Computed values

Calculations on OS4Zn5 [No. 82] with HSE yield a calculated minimum direct band gap of 2.94 eV.
Calculations on AuBiNa4 [No. 141] with HSE yield a calculated minimum direct band gap of 0.70 eV.
With HSE, we obtain for GePtSe [No. 29] a calculated minimum direct band gap of 1.54 eV, a density of 10.48 g cm⁻³ and an energy relative to the most stable decomposition products of -172 meV/atom. Experiment gives it a density of 10.52 g/cm³ (orthorhombic, X-ray density).
With HSE, we obtain for Cl2FGaO3S [No. 1] a calculated minimum direct band gap of 6.12 eV.
With HSE, we obtain for Al8Li4N16Nb3V [No. 4] a calculated minimum direct band gap of 3.41 eV.
With r²SCAN, we obtain for NaZn2InTe4 [Pmn21] a calculated minimum direct band gap of 1.54 eV.
Calculations on GePbSnTe3 [No. 156] with HSE yield a calculated minimum direct band gap of 0.82 eV.
Calculations on Mg2O6ScTa [No. 146] with r2SCAN+U yield a calculated minimum direct band gap of 4.62 eV.